{"compound": "Ca2AsF", "space_group": "Pmmn", "method": "GGA-PBEsol", "remark": "doubtful", "mean electronic relative permittivity": 6.975, "mean lattice thermal conductivity at 300 K [W/(m K)]": 4.519, "mean lattice thermal conductivity at 300 K with a single isotope of each element [W/(m K)]": 4.548, "long-wavelength refractive index (mean over directions)": 2.641}